{"formula": "CrB-type YSi", "sg": "Cmcm", "case": "r2SCAN structure, axes c < a < b", "xc": "PBEsol + Boltzmann transport with a constant mean free path", "remark": "not checked against measurements", "Δρ⊥/ρ0 (orbital, averaged over three axes, Bλ = 100 T·nm) [%]": 0.64, "Δρ⊥/ρ0 (orbital, averaged over three axes, Bλ = 1000 T·nm) [%]": 30, "relative resistivity change from orbital motion in a longitudinal magnetic field, averaged over three axes at Bℓ = 100 T nm [%]": 0.35, "relative resistivity change from orbital motion in a longitudinal magnetic field, averaged over three axes at Bℓ = 1000 T nm [%]": 18}
{"formula": "AuLa", "sg": "Cmcm, no. 63", "case": "r2SCAN-optimized geometry with lattice parameters a < c < b", "xc": "PBEsol + Boltzmann transport with a constant mean free path", "remark": "not checked against measurements", "Δρ⊥/ρ0 (orbital, averaged over three axes, Bλ = 100 T·nm) [%]": 1.7, "Δρ⊥/ρ0 (orbital, averaged over three axes, Bλ = 1000 T·nm) [%]": 45, "relative resistivity change from orbital motion in a longitudinal magnetic field, averaged over three axes at Bℓ = 100 T nm [%]": 0.83, "relative resistivity change from orbital motion in a longitudinal magnetic field, averaged over three axes at Bℓ = 1000 T nm [%]": 19}